Computed values

the gas-phase reaction NHF2 → NF2 + H; a collision-limit estimate on CCSD(T)//PBE0-D3(BJ) (remark: not checked against measurements); log10 of an upper bound on the high-pressure rate constant in s⁻¹ at 200 °C -17.7; log10 of an upper bound on the high-pressure rate constant in s⁻¹ at 300 °C -11.7; log10 of an upper bound on the high-pressure rate constant in s⁻¹ at 400 °C -7.5
Ti2AlC (P63/mmc), Cu on Al's site; r²SCAN (remark: not checked against measurements); solution energy of Cu relative to bulk Cu and bulk Al 1.52 eV
InAl7N8 (Cm), point defect Be_Al, ordered alloy, Wyckoff position 4b, coordinated by 4 N at an average distance of 1.89 Å; r²SCAN with HSE06 band edges (remark: a further charge may be stable; this method missed its lab check); most positive stable charge state 0.00 e; lowest thermodynamically stable charge state -1 e
polar o-Hf0.5Zr0.5O2 with 6.25% of the cations replaced by Lu and 1.56% of the O sites left vacant as compensation, coherently strained (001) film, 0% biaxial, disorder represented by one Hf15Zr15Lu2O63 quasirandom cell, single ferroelectric domain, 1-axis long, 3-axis parallel to the fluorite-referenced polarization; PBEsol (remark: not checked against measurements); piezoelectric charge constant d33,f of a clamped film, perpendicular to the film plane -3.42 pm/V
cubic SrTiO3 (Pm-3m), point defect Na_i; DD-RSH-CAM (remark: a lower state may be missing; this method missed its lab check); most positive stable charge state 1 e; lowest thermodynamically stable charge state 0.00 e
CaRu2P2 (I4/mmm), r2SCAN-relaxed structure; HSE06 + Boltzmann transport with a constant mean free path (remark: the same calculation in r2SCAN missed its lab check); apparent carrier concentration from the magnitude of the mean Hall coefficient at 295 K 15.9 ×10²² cm⁻³; μ_Hall/ℓ (T = 295 K, MFP ℓ in nm) 0.208 cm²/(V s)
gas-phase reaction Sn(Me-amd)2 + H2O → Sn(OH)(Me-amd) + HMe-amd, Me-amd: N,N'-dimethylacetamidinato; transition-state theory on ωB97M(2)//PBE0-D3(BJ) (remark: not checked against measurements; the saddle lies below the separated products; the reactants first form a complex; the barrier from the reactants' complex may be much higher); log10 of the pseudo-first-order rate constant in s⁻¹ at 100 Pa of co-reactant and 200 °C 3.1; log10 of the pseudo-first-order rate constant in s⁻¹ at 100 Pa of co-reactant and 300 °C 2.8; log10 of the pseudo-first-order rate constant in s⁻¹ at 100 Pa of co-reactant and 400 °C 2.7
polar orthorhombic (Pca21) HfO2, (001) film at -1% biaxial strain, uniform polarization reversal with oxygen crossing the cation planes, through Pbcm; PBEsol (remark: not checked against measurements); polarization switching barrier 172.0 meV per formula unit; ½ΔP on switching, c-axis component 67.2 μC/cm²
reaction SiCl2I2(a) → SiCl2I(a) + I(a) on RhSi(011) in the MnP structure with Si termination (axes b < a < c); rev-vdW-DF2 (remark: this method missed its lab check); E_a from the adsorbed reactant 0.13 eV; E_a,app (from the gas-phase reactant) -0.76 eV
the reaction CHCO* → CHC* + O* on Rh(111); harmonic transition-state theory on rev-vdW-DF2 (remark: this method missed its lab check on barriers); decadic logarithm of the forward rate coefficient in s⁻¹ at 200 °C -6.8; decadic logarithm of the forward rate coefficient in s⁻¹ at 300 °C -3.4; decadic logarithm of the forward rate coefficient in s⁻¹ at 400 °C -1.1; log10 of the reverse reaction rate per site in s⁻¹ at unit coverages and 300 °C -1.2
dissociation of an isolated CHFClBr molecule into CHClBr and F⁻ upon capture of a free electron; B2GP-PLYP-D3(BJ)//ωB97X-D3(BJ) (remark: not checked against measurements); E_th (thermochemical, 0 K) 1.16 eV
Ca:HfO2 in the antipolar Pbca phase, 9.38 cation% Ca, with compensating V_O on 4.69% of O sites, zero stress, one Hf29Ca3O61 special quasirandom structure (SQS); HSE06 on r²SCAN+rVV10 geometries (remark: not checked against measurements; the polar phase is strongly distorted; a more distorted form of the stress-free polar phase is lower); relative energy with respect to the ferroelectric Pca2_1 phase -12.7 meV per formula unit
clean (111) surface of copper, RuO4 adsorbed on a full inhibitor layer of ethanol (bound by EtOH → C2H5O* + ½ H2; 4.7 per nm²), less one molecule per cell,, 1.48 nm² supercell, gas pressure 10 Pa; transition-state theory on optB88-vdW//r²SCAN+rVV10 (remark: not checked against measurements; the inhibitors move aside, over an unknown barrier; with estimated vibrations); log10(equilibrium coverage) of the molecularly adsorbed species at 250 °C, as a fraction of sites and with reactions neglected 0.0
atomic fluorine adsorbate on unpassivated GaSb(110), surface coverage 0.63 /nm²; RPBE-D3//r²SCAN+rVV10 (remark: the same calculation in r2SCAN+rVV10 missed its lab check; a self-trapped state could be lower; the gap nearly closes, so it's sensitive to the cell and method); adsorption energy, defined as E(adsorbate/surface) − E(surface) − E(free adsorbate) -3.94 eV; ΔE_ads relative to ½ F2(g) -2.96 eV
a-C:H with a hydrogen content of 36 at.% (simulation cell C96H54), one NH3 molecule, at rest in the lowest-energy site of one cell, centered 2.57 Å from the nearest atom of the pristine glass, shortest H–H contact 2.25 Å; r²SCAN+rVV10 (remark: the glass is a bond-switching model; for the intact gas, which may also react with the glass); 7th highest guest harmonic frequency in the frozen-host approximation 280 cm-1; 8th highest guest harmonic frequency in the frozen-host approximation 200 cm-1; 9th highest guest harmonic frequency in the frozen-host approximation 170 cm-1; 10th highest guest harmonic frequency in the frozen-host approximation 140 cm-1; 11th highest guest harmonic frequency in the frozen-host approximation 90 cm-1; 12th highest guest harmonic frequency in the frozen-host approximation 60 cm-1
(110) bcc Mo/(001) B20 CoSi stack, stacking from bottom to top, 8:3 coincidence cell, strain ≤ 2.2%, close-packed rows rotated by 10° from one crystal to the next; LDA + Landauer transport (remark: the same calculation in r2SCAN missed its lab check on sharp joins of pure metals; an idealized interface; sensitive to the cell, as the crystal has few channels; its magnetic state is unsure); spin-up areal resistance 39.4 fΩ m²; specific resistance for spin-down electrons 39.4 fΩ m²
amorphous Al2O3 surface with an OH density of 7.2 nm⁻², reaction O-H* + Hf(NMe2)4 → O-Hf(NMe2)3* + HNMe2 (Hf(NMe2)4 = tetrakis(dimethylamido)hafnium) at a full inhibitor layer of (dimethylamino)trimethylsilane (bound by SiMe3(NMe2) + H* → SiC3H9* + C2H7N; 2.7 per nm²), 1.11 nm² supercell; optB88-vdW//r²SCAN+rVV10 (remark: not checked against measurements; one patch of a glass that a learned potential made; the slab has a lower form); transition-state energy relative to the separated reactants 0.85 eV; activation energy from the adsorbed state 1.91 eV; reaction energy from the separated reactants to the adsorbed products 0.38 eV; reaction energy between isolated reactants and isolated products 0.53 eV
B-Ta2O5, point defect As_O, 8f site, 2-fold Ta coordination, ⟨d⟩ = 1.92 Å; G0W0@r²SCAN + r²SCAN relaxation energies (remark: an unsure finite-size correction; the host's gap is unsure; not converged with the cell's size; not checked against measurements); (5+/3+) CTL above the VBM 2.83 eV
a Si dangling bond (backed by two Si and one O) with P in place of the Si near the interface of SiO2 on Si(001), 1.3 Å into the Si from interface 1; HISS (remark: one site in one model; not checked against measurements); passivation reaction energy (negative if exothermic) exchanging atoms with black P and Si (Fermi level at mid-gap of Si) -0.45 eV
amorphous In-Zn oxide (In:Zn = 1:1), O atom (neighbours Zn at 2.05 Å (which has 5 O), In at 2.11 Å (4 O), In at 2.28 Å (6 O), In at 2.32 Å (4 O); 2.62 Å from the defect) at an O vacancy holding two H (charge 0; as two H on metals; the missing O was bonded to 4 In; nearest metals In at 2.1 Å, In at 2.2 Å, In at 2.2 Å, In at 2.3 Å and Zn at 3.5 Å); r²SCAN (remark: not checked against measurements; a learned potential made the glass; with the core hole its sign may differ); initial-state O 1s core-level shift (CLS) from the mean O binding energy in the defect-free film 0.14 eV; initial-state chemical shift of the O 1s XPS binding energy from the same atom's defect-free value 0.19 eV
hydroxylated monoclinic ZrO2(-111), with 4.5 bridging OH per nm², surface Zr atom (bonded to 6 O, and to O of the adsorbate; 1.8 Å below the adsorbate-free surface's top heavy atom) beside reacted MeSO3H (split into CH3O3S (on Zr) and H (on O)), coverage 0.75 per nm²; r²SCAN on r²SCAN+rVV10 geometries (remark: other products may be lower); ground-state Bader charge of Zr 2.65 e; Zr Bader charge (core-hole state, incl. hole charge) 2.70 e
the gas-phase reaction SiCl3(CH2CH2CH3) + Si(OH)(NH2)3 → Si(NH2)3(OSiCl2(CH2CH2CH3)) + HCl, second reactant: a molecular model of a silanol on nitride; surface modeled: silicon nitride; transition-state theory with Eckart tunneling on ωB97M-V//ωB97X-D3(BJ) (remark: not checked against measurements; part of the path wasn't followed, so the barrier may be higher); log10 per-collision reaction probability (HPL, 100 °C) -12.0; log10 per-collision reaction probability (HPL, 200 °C) -11.0; log10 per-collision reaction probability (HPL, 300 °C) -10.3; log10 per-collision reaction probability (HPL, 400 °C) -9.8
transfer of one fluorine atom from adsorbed Mo(NH)F2 to the Mo/N-terminated β-Mo2N(001) surface to leave adsorbed Mo(NH)F; rev-vdW-DF2 (remark: this method puts whole depositions too far uphill); energy change of the surface reaction, each species adsorbed on its own -0.06 eV
glassy InGaZnO4, O atom (bonded to 2 In, 1 Ga and 1 Zn at 1.96 to 2.37 Å), pristine structure from quench run 5; r²SCAN with semicore states (remark: such values missed their lab check; a learned potential made the glass); ¹⁷O QCC (C_Q) 2.80 MHz
aqueous conversion of [HfCl4(H2O)2] (octahedral, singlet) to [HfCl4(H2O)3] (pentagonal bipyramidal, singlet), atom balance closed with H2O(liq); r²SCAN-D4/SMD//B3LYP-D4 with no outer waters (remark: not checked against measurements); change in standard Gibbs free energy at 25 °C 15.8 kJ mol⁻¹
a 2-atom W cluster on α-cristobalite SiO2(101) with 4.9 Si-CH3 per nm², lowest form found, unreacted with the surface; HSE06+D3(BJ)//r²SCAN+rVV10 (remark: the same calculation in r2SCAN+rVV10 missed its lab check); energy released per atom on forming the adsorbed cluster from free gas-phase atoms (positive if exothermic) 2.16 eV
amorphous In-Ga oxide (In:Ga = 3:1), O atom (bonded to 2 In and 1 Ga; 3.60 Å from the defect) at an O vacancy (charge 0; the missing O was bonded to 4 In; nearest metals In at 1.9 Å, In at 2.1 Å, In at 2.3 Å, In at 3.0 Å and Ga at 3.2 Å); HSE06 on r²SCAN geometries (remark: such values missed their lab check; a learned potential made the glass; it may ionize in a larger cell); ¹⁷O QCC (C_Q) 4.61 MHz
SiHMe3 adsorbed on β-Si3N4(0001) with 6.0 NH2 and 6.0 NH per nm², not dissociated, surface concentration 0.67E14 cm-2; ωB97M-V//r²SCAN+rVV10 (remark: not checked against measurements); adsorption energy, defined as E(adsorbate/surface) − E(surface) − E(free adsorbate) -0.44 eV
initially bare Si0.5Ge0.5(100), with buckled dimers (p(2×2)), after adsorbing 1.6 F per nm², reaction 1/2 F2(g) → F(surface), 1.23 nm² cell; RPA@PBEsol//r²SCAN+rVV10 (remark: r2SCAN+rVV10 missed its lab check on metals; one random arrangement of the alloy); coverage-averaged reaction energy, 0 → this coverage -4.42 eV
layered hexagonal GaN doped with 16.7 cat% Lu, held flat, pinned to the wurtzite polymorph's (0001) surface mesh, biaxial in-plane strain of +1%, cation disorder from a single Ga40Lu8N48 SQS; HSE06 on r²SCAN+rVV10 geometries (remark: not checked against measurements); energy of the highest occupied state measured from the wurtzite film's, with the anions as the common reference 0.57 eV; conduction band minimum relative to that of the wurtzite film, aligned at the anions 0.22 eV
gaseous SiMe3(vinyl), name: vinyltrimethylsilane; ωB97X-D3(BJ); net Hirshfeld charge on the Si atom 0.39 e; stockholder (Hirshfeld) charge on each methyl ligand -0.09 e; Hirshfeld partial charge on the CH=CH2 group -0.11 e
uncovered, distorted (100) face of TaN in its cubic phase, C atom (bonded to 3 H and N; one of 6 alike) of intact adsorbed HfCp(NMe2)3, at a coverage of 0.65/nm²; r²SCAN ΔSCF on r²SCAN+rVV10 geometries (remark: not checked against measurements; the thin slab distorts; the surface is metastable, as it has a lower form; the slab is probably too thin, so it may be 0.4 eV off; a bond of the surface opens); shift in carbon 1s binding energy from that of carbon bonded to 3 H and N in cyclopentadienyltris(dimethylamido)hafnium vapour, on adding the work function of the surface without the adsorbate -1.28 eV; initial-state part of the C 1s shift (relative to C bonded to 3 H and N in gaseous HfCp(NMe2)3, after adding the adsorbate-free surface's work function) 0.75 eV; final-state (screening) part of the C 1s shift (relative to C bonded to 3 H and N in gaseous HfCp(NMe2)3, after adding the adsorbate-free surface's work function) -2.03 eV